Simulation summary

Formula, Case, Functional, Remark, Result
"W(110), with half a layer of O in threefold hollows (2×1)", "etch step HF(g) → F (on 1 W) + H (on 1 O) (HF splitting its H-F bond, starting over W and O), 1.13 nm² slab cell", transition-state theory on rev-vdW-DF2//r2SCAN+rVV10, not checked against measurements, "log10 of the rate of crossing the barrier in s⁻¹ (from the gas at 1 Torr, per free site, 600 °C) 4.5"
chlorine-terminated Si(110) surface, "reaction SiCl2(g) + Cl* → SiCl3* (insertion in a surface bond) at a surface Si atom, in-plane supercell area 1.25 nm²", transition-state theory on rev-vdW-DF2//r2SCAN+rVV10, not checked against measurements; includes the strain of a crowded layer, "log10 of the rate of crossing the barrier in s⁻¹ (from the gas at 1 Torr, per free site, 400 °C) -6.3; log10 of the rate of crossing the barrier in s⁻¹ (from the gas at 1 Torr, per free site, 600 °C) -4.6; log10 of the rate of crossing the barrier in s⁻¹ (from the gas at 1 Torr, per free site, 800 °C) -3.4; log10 of the rate of crossing the barrier in s⁻¹ (from the gas at 1 Torr, per free site, 1000 °C) -2.7; log10 of the rate constant of crossing the barrier in s⁻¹ (from the adsorbed state, 400 °C) 2.3; log10 of the rate constant of crossing the barrier in s⁻¹ (from the adsorbed state, 600 °C) 4.3"
β-Si₃N₄(0001) with 6.0 surface NH₂ and 6.0 surface NH species per square nanometre, "reaction N-SiH2Cl* + NH3 → N-SiH2(NH2)* + HCl (co-reactant's ligand exchange; following N-H* + SiH2Cl2 → N-SiH2Cl* + HCl; the grafted Si is bonded to one NH of the surface), in-plane supercell area 1.50 nm²", transition-state theory on ωB97M-V//r2SCAN+rVV10 with a CCSD(T) cluster correction, r2SCAN+rVV10 missed its lab check on barriers; the products lie above the transition state, "log10 of the rate of crossing the barrier in s⁻¹ (from the gas at 1 Torr, per free site, 100 °C) -2.3; log10 of the rate of crossing the barrier in s⁻¹ (from the gas at 1 Torr, per free site, 200 °C) -1.3; log10 of the rate of crossing the barrier in s⁻¹ (from the gas at 1 Torr, per free site, 300 °C) -0.7; log10 of the rate of crossing the barrier in s⁻¹ (from the gas at 1 Torr, per free site, 400 °C) -0.3; log10 of the rate constant of crossing the barrier in s⁻¹ (from the adsorbed state, 100 °C) 4.5; log10 of the rate constant of crossing the barrier in s⁻¹ (from the adsorbed state, 200 °C) 6.0"
amorphous SiO₂ with 4.1 F/nm², "ligand transfer F* + HCl → Cl* + HF, which hands Cl to a top Si atom (originally bonded to 3 O and 1 F), 1.45 nm² slab cell", transition-state theory on ωB97M-V//r2SCAN+rVV10, r2SCAN+rVV10 missed its lab check on barriers; one patch of a glass that a learned potential made, "log10 of the rate of crossing the barrier in s⁻¹ (from the gas at 1 Torr, per free site, 150 °C) -17.8; log10 of the rate of crossing the barrier in s⁻¹ (from the gas at 1 Torr, per free site, 250 °C) -13.9; log10 of the rate of crossing the barrier in s⁻¹ (from the gas at 1 Torr, per free site, 350 °C) -11.2; log10 of the rate constant of crossing the barrier in s⁻¹ (from the adsorbed state, 150 °C) -11.5; log10 of the rate constant of crossing the barrier in s⁻¹ (from the adsorbed state, 250 °C) -7.1; log10 of the rate constant of crossing the barrier in s⁻¹ (from the adsorbed state, 350 °C) -4.0"
clean Si(001) 2×1, "reaction Si2H6(g) → Si2H5* + H* (dissociative adsorption) at neighbouring atoms of two dimers in one row (bare Ge and bare Ge), in-plane supercell area 2.36 nm²", transition-state theory on r2SCAN+rVV10, "this method missed its lab check on barriers; a state with two lone dangling bonds may have a lower, spin-polarized form", "log10 of the rate of crossing the barrier in s⁻¹ (from the gas at 1 Torr, per free site, 400 °C) 1.9; log10 of the rate of crossing the barrier in s⁻¹ (from the gas at 1 Torr, per free site, 600 °C) 1.8; log10 of the rate of crossing the barrier in s⁻¹ (from the gas at 1 Torr, per free site, 800 °C) 1.9; log10 of the rate of crossing the barrier in s⁻¹ (from the gas at 1 Torr, per free site, 1000 °C) 1.9; log10 of the rate constant of crossing the barrier in s⁻¹ (from the adsorbed state, 400 °C) 8.3; log10 of the rate constant of crossing the barrier in s⁻¹ (from the adsorbed state, 600 °C) 9.1"
H-terminated Ge(111) (one H per surface Ge atom), "etch step (*Ge)SiHF2 + H2O(g) → *GeH + SiHF2(OH)(g) (H2O breaking the last Si-Ge back bond), A_cell = 1.25 nm²", transition-state theory on RPBE//r2SCAN+rVV10, r2SCAN+rVV10 missed its lab check on barriers, "log10 of the rate of crossing the barrier in s⁻¹ (from the gas at 1 Torr, per free site, 25 °C) -18.6; log10 of the rate of crossing the barrier in s⁻¹ (from the gas at 1 Torr, per free site, 250 °C) -9.9; log10 of the rate of crossing the barrier in s⁻¹ (from the gas at 1 Torr, per free site, 600 °C) -5.2"
"NH₂/OH/NH-terminated a-Si₂N₂O (1.7, 3.4 and 3.4 groups/nm², respectively)", "etch step (*NH)2(*O)SiF + HF(g) → (*NH)(*O)SiF2 + *NH2 (HF breaking the Si-N back bond), cleaving the 1.71 Å bond of the Si initially bound to F, O, N and N at 1.59, 1.64, 1.69 and 1.71 Å, respectively, 1.18 nm² slab cell", transition-state theory on r2SCAN+rVV10, "this method missed its lab check on barriers; its edge-sharing tetrahedra may be unusually reactive; one patch of a glass that a learned potential made; one site of one small amorphous model; the surface is metastable, as it has a lower form", "log10 of the rate of crossing the barrier in s⁻¹ (from the gas at 1 Torr, per free site, 250 °C) -0.8; log10 of the rate of crossing the barrier in s⁻¹ (from the gas at 1 Torr, per free site, 600 °C) 0.4; log10 of the rate constant of crossing the barrier in s⁻¹ (from the adsorbed state, 25 °C) -3.5; log10 of the rate constant of crossing the barrier in s⁻¹ (from the adsorbed state, 250 °C) 3.2; log10 of the rate constant of crossing the barrier in s⁻¹ (from the adsorbed state, 600 °C) 6.7"
clean MgO(100), "etch step SOCl2(g) → Cl (on 1 Mg) + SOCl (on 2 Mg and 1 O) (SOCl2 breaking its S-Cl bond), A_cell = 1.41 nm²", transition-state theory on HSE06-D3(BJ)//r2SCAN+rVV10, not checked against measurements; a lower path may exist, "log10 of the rate of crossing the barrier in s⁻¹ (from the gas at 1 Torr, per free site, 250 °C) 1.2; log10 of the rate of crossing the barrier in s⁻¹ (from the gas at 1 Torr, per free site, 600 °C) 1.1; log10 of the rate constant of crossing the barrier in s⁻¹ (from the adsorbed state, 25 °C) -0.4; log10 of the rate constant of crossing the barrier in s⁻¹ (from the adsorbed state, 250 °C) 5.0; log10 of the rate constant of crossing the barrier in s⁻¹ (from the adsorbed state, 600 °C) 7.9"